Simulation summary

When 3C-GaP is calculated with GFN1-xTB (tight binding), the longitudinal speed of sound in a polycrystal is 5.661 km/s, the transverse speed of sound in a polycrystal is 3.163 km/s and the elastic Debye temperature is 370.9 K. In the lab, it shows a longitudinal speed of sound of 6.32 km/s (298 K), a transverse speed of sound of 3.75 km/s and a Debye temperature of 446 K (sphalerite).